First-principles data

PET-OMat-S (machine-learned potential) run on pyroxene-type FeGeO3 (110) surface, 13.0 Å thin film finished: surface energy per unit area = 0.67 J/m²